DFT results

## gaseous ReI6
PBE0-D3(BJ) results
remark: a species has a lower, rearranged form
shortest Re-I bond in the coordination sphere of the central atom: 2.580 Å
longest Re-I bond length, centre to ligand: 2.893 Å
IAO atomic charge at the Re center: 0.66 e
central-atom Re charge from Bader charge analysis: 1.05 e